Simulation summary

bare, unpassivated (001) surface of the monoclinic polymorph of HfO2, surface Hf atom (bonded to 6 O; 0.9 Å below the adsorbate-free surface's top heavy atom) beside reacted H2O2 (split into HO2 (on Hf) and H (on O)), at a coverage of 0.95/nm² by r2SCAN ΔSCF on r2SCAN+rVV10 geometries (remark: its lab check passed, but had no case like this; the surface is metastable, as it has a lower form; other products may be lower; less sure for a transition metal in a compound) → Hf 4f7/2 binding energy shift relative to the substrate peak 0.05 eV, Hf 4f7/2 core-level shift excluding final-state screening, relative to the same line of the substrate -0.16 eV, ΔBE_final(Hf 4f7/2) vs. substrate peak 0.21 eV